First-principles data

| Crystal | System | Functional | In-As Wiberg bond order (bond to the leaving group) | IAO charge on the central In atom [e] | Charge of the departing As atom in the intrinsic atomic orbital basis [e] |
|---|---|---|---|---|---|
| second reaction intermediate in the oxidation of the In–As bond of an In(OH)2(H2O)-AsH2 cluster (model of InAs) by H2O2 in water | 4 further explicit waters, etchant at 1 mol/L, multistep oxidation; at this point: with the bond whole and no new group other than water on the metal after the oxidant has split | ωB97M-V/SMD//B3LYP-D4 | 0.47 | 1.47 | 0.75 |